When ScRu$_2$P$_2$ (scandium ruthenium phosphide) in No. 139 is calculated with optB86b-vdW, the density of states N(E) averaged over approximately E$_F$ ± 0.4 eV is 0.395 states/eV per atom.
When neutral interstitial Si in Ba$_5$GaSi$_2$ (barium gallium silicide) in No. 140 (32-atom supercell) is calculated with DFT (PBEsol), the density of states N(E) averaged over approximately E$_F$ ± 0.4 eV is 0.808 states/eV per atom.
When a neutral missing Al atom (site 3 of 5) in Ti$_3$CoAl$_8$ intermetallic in No. 10 (24-atom supercell) is calculated with DFT-LDA, the density of states N(E) averaged over approximately E$_F$ ± 0.4 eV is 0.579 states/eV per atom.
We ran HSE06 hybrid DFT on Nb incorporated on the Sn sublattice in CoSn$_2$ intermetallic in No. 140 (1/16 substitution) and found that its density of states N(E) averaged over approximately E$_F$ ± 0.4 eV is 0.350 states/eV per atom.
When I substituting for Se (next to 1 Hf and 2 Ti) in a sheet of HfTi2VSe8 (1 in 16) is calculated with r2SCAN meta-GGA, the density of states N(E) averaged over approximately E$_F$ ± 0.4 eV is 0.268 states/eV per atom, the spin polarization P close to the Fermi level is 68.97 %, the M$_{tot}$ per cell is 3.384 μ_B and the highest spin moment of any atom is 1.632 μ_B.
We ran HISS on Ta substituting for Ag in φ-AgIn2 in I4/mcm (1 in 8) and found that its density of states N(E) averaged over approximately E$_F$ ± 0.4 eV is 0.394 states/eV per atom.
We ran r2SCAN+rVV10 on Ni substituting for As in BaSbAs in P3m1 (1 in 9) and found that its density of states N(E) averaged over approximately E$_F$ ± 0.4 eV is 0.413 states/eV per atom.
We ran HSE06 hybrid DFT on S incorporated on the N sublattice in Ca$_2$PtAuN (calcium platinum gold nitride) in No. 123 (1/8 substitution) and found that its density of states N(E) averaged over approximately E$_F$ ± 0.4 eV is 0.320 states/eV per atom.
We ran HSE06 hybrid DFT on MgPtZn in F-43m (remark: doubtful) and found that its density of states N(E) averaged over approximately E$_F$ ± 0.4 eV is 0.303 states/eV per atom.
When Ba6GaBi2 in P-62m is calculated with r2SCAN meta-GGA, the density of states N(E) averaged over approximately E$_F$ ± 0.4 eV is 1.006 states/eV per atom.
When a neutral Nb-on-vanadium antisite defect (site 2 of 3) in NbVC (niobium vanadium carbide) in No. 156 (36-atom supercell) is calculated with DFT (PBEsol), the density of states N(E) averaged over approximately E$_F$ ± 0.4 eV is 0.614 states/eV per atom.
We ran r2SCAN meta-GGA on Ca$_4$PdAu$_3$Al$_4$Ge$_4$ in No. 160 and found that its density of states N(E) averaged over approximately E$_F$ ± 0.4 eV is 0.243 states/eV per atom.
When Ni incorporated on the Pd sublattice in BaPd$_2$Al$_9$ intermetallic in No. 191 (1/4 substitution) is calculated with HSE06 hybrid DFT, the density of states N(E) averaged over approximately E$_F$ ± 0.4 eV is 0.291 states/eV per atom.
When Zr$_3$C$_2$S in No. 194 is calculated with DFT-LDA, the density of states N(E) averaged over approximately E$_F$ ± 0.4 eV is 0.213 states/eV per atom.
We ran HSE06 hybrid DFT on Hg substituting for Au (site 2 of 2) in SrAuAs in P-6m2 (1 in 12) and found that its density of states N(E) averaged over approximately E$_F$ ± 0.4 eV is 0.129 states/eV per atom.
We ran r2SCAN+rVV10 on Hf$_2$TiNi$_4$Ge$_4$ (hafnium titanium nickel germanide) in No. 71 and found that its density of states N(E) averaged over approximately E$_F$ ± 0.4 eV is 0.402 states/eV per atom.
We ran r2SCAN meta-GGA on NbCo$_7$ intermetallic in No. 225 and found that its density of states N(E) averaged over approximately E$_F$ ± 0.4 eV is 0.802 states/eV per atom, its spin polarization P close to the Fermi level is -61.93 % and its highest spin moment of any atom is 2.080 μ_B.
We ran optB86b-vdW on a neutral Nb-on-Sn antisite defect in TaNbSn$_4$ intermetallic in No. 140 (24-atom supercell) and found that its density of states N(E) averaged over approximately E$_F$ ± 0.4 eV is 0.629 states/eV per atom.
When a neutral missing Ni atom (site 1 of 2) in Ti$_6$Ni$_7$Al$_{16}$ intermetallic in No. 225 (29-atom supercell) is calculated with DFT-LDA, the density of states N(E) averaged over approximately E$_F$ ± 0.4 eV is 0.498 states/eV per atom.
We ran r2SCAN+rVV10 on a neutral missing Sb atom (site 2 of 2) in BiSb$_2$GaTe$_6$ in No. 8 (30-atom supercell) and found that its density of states N(E) averaged over approximately E$_F$ ± 0.4 eV is 0.410 states/eV per atom.
We ran DFT (PBEsol) on Co incorporated on the Au sublattice in Nb$_3$Au$_2$ intermetallic in No. 139 (25% Co doping) and found that its density of states N(E) averaged over approximately E$_F$ ± 0.4 eV is 0.886 states/eV per atom.
When I incorporated on the Te sublattice (site 3 of 4) in NbMo$_2$Se$_2$Te$_4$ in No. 156 (1/16 substitution) is calculated with r2SCAN+rVV10 (remark: doubtful: the cells may differ in a second way, such as a distortion that only some of them made, so their differences needn't come from the stated change), the density of states N(E) averaged over approximately E$_F$ ± 0.4 eV is 0.400 states/eV per atom.
When UAu2Al2 in Cmme is calculated with r2SCAN meta-GGA (remark: not the ground state), the density of states N(E) averaged over approximately E$_F$ ± 0.4 eV is 0.852 states/eV per atom, the spin polarization P close to the Fermi level is 44.98 % and the highest spin moment of any atom is 2.626 μ_B.
When TaNbC$_2$ (tantalum niobium carbide) in No. 160 is calculated with optB88-vdW, the density of states N(E) averaged over approximately E$_F$ ± 0.4 eV is 0.142 states/eV per atom.